First-principles data

We ran r2SCAN on Mg₂CuAlSe₄ (No. 121) and found that its θD from elastic constants is 275.9 K.
When CrNiSn (No. 216) is calculated with PBEsol (remark: not the ground state), the θD from elastic constants is 319.2 K.